First-principles data

According to HSE06-D3(BJ)//r2SCAN+rVV10, the etch reaction CaF2(s) + 2 CH4(g) → Ca(CH3)2(g) + 2 HF(g) of CaF2 bulk phase (space group Fm-3m) (remark: only r2SCAN+rVV10 has a lab check's verdict) has an overall energy of reaction per atom etched of 9.91 eV.